{"compound": "GeRu₂Si", "space_group": "P2₁", "system": "(001) surface plane, 9.5 Å film", "method": "r2SCAN", "WF [eV]": 4.61}
{"compound": "CdO", "space_group": "P6₃/mmc", "system": "(101̄1) surface plane, 8.2 Å film", "measured": "CdO (Fm-3m): mean surface energy = 0.5 J/m² (rough surface enthalpy from heat of dissolution of powder, heat of solution calorimetry)", "method": "LDA", "remark": "doubtful: it includes the strain energy of another functional's geometry", "surface energy σ [J m⁻²]": 1.27}
{"compound": "Ge₃O₈Sn", "space_group": "C2/m", "system": "Fe_{Ge} defect (site 2 of 2), 1 in 9", "method": "PBEsol", "remark": "doubtful: two programs disagree under PBEsol", "substitution energy E_sub [eV]": 1.63}
{"compound": "Cu₂LiP₂Yb", "space_group": "P3̄m1", "system": "(101̄0) surface plane, 6.8 Å film", "method": "HSE06", "calculated E_g [eV]": 0.00}
{"compound": "CoTi₄", "space_group": "I4/m", "system": "(100) surface plane, 10.5 Å film", "method": "MACE-MPA-0 (machine-learned potential)", "surface energy σ [J m⁻²]": 2.09}
{"compound": "MgPdCuO4", "space_group": "Imma", "system": "neutral Mg-on-Pd antisite, 28-atom cell", "method": "PBEsol+DMFT", "max. long-lived d moment (PM state) [μB]": 0.943, "largest instantaneous d-electron local moment [μB]": 1.109}
{"compound": "HfS₃", "space_group": "P2₁/m", "system": "Nb_{Hf} defect, 1 in 12", "method": "HSE06+D3(BJ)", "remark": "doubtful: it includes the strain energy of another functional's geometry", "substitution energy E_sub [eV]": 2.35}
{"compound": "AsGa₃InSb₃", "space_group": "Cm", "system": "v_{Sb}⁰ defect (next to 5 Ga and 2 Sb), 32-atom cell", "method": "r2SCAN", "density of states within about 0.4 eV of the Fermi energy [states/eV per atom]": 0.364}
{"compound": "Hf₂Zn", "space_group": "I4/mmm", "system": "(100) surface plane, 11.2 Å film", "method": "r2SCAN+SOC", "WF [eV]": 3.67}
{"compound": "C₃Mg₂", "space_group": "C2/m", "system": "Pb_{Mg} defect, 12.5% Pb", "method": "HSE12", "calculated largest spacing between adjacent energy levels near the Fermi level [eV]": 1.798, "calculated highest occupied to lowest unoccupied eigenvalue gap [eV]": 1.798}
{"compound": "Pb3SnSe4", "space_group": "C2/m", "system": "(010) surface, 4.3 Å film", "method": "HSE06", "calculated E_g [eV]": 1.95}
{"compound": "As₂HfNi₂", "space_group": "P3̄m1", "system": "Cu_{Ni} defect, 1 in 12", "method": "HSE06", "remark": "doubtful: it includes the strain energy of another functional's geometry", "substitution energy E_sub [eV]": 0.45}